DFT results

Task: estimate the r2SCAN+rVV10 result for Ge₆SiTe₇ [No. 148].
Answer: crystallographic density Dx 5.72 g/cm3, E_compound − E_competing phases 23 meV/atom, cohesive energy (E_coh) 3.37 eV atom⁻¹ and DOS at the Fermi level 0.05 per eV per atom